Simulation summary

formula	case	functional	remark	substitution energy [eV]
L12-ordered Fe3Pt	platinum-site antimony, 1/8 substitution	DFT (r2SCAN)	doubtful: it includes the strain energy of another functional's geometry	1.5